Calculated properties

r2SCAN+D3(BJ) predicts that ordered MoS0.25Se1.75 (space group Pm) (+1% [100] uniaxial strain) has a longest distance from Mo to its first shell of neighbours of 2.544 Å and a mean transverse strain of -0.200 %.